Simulation summary

Formula & Symmetry & Case & Method & Calculated E_gap [eV] \\
\hline
Sn₃Pd₂RhY₂La & Amm2, no. 38 & (010) slab, 12.9 Å slab & HSE & 0.00 \\